PBEsol run on cadmium telluride CdTe [F-43m], under negative hydrostatic pressure (remark: not checked against measurements; in r2SCAN an instability sets in before the peak) finished: ideal hydrostatic tensile strength (first peak of the true stress) = 6.26 GPa, engineering mean linear strain at the peak stress = 14 %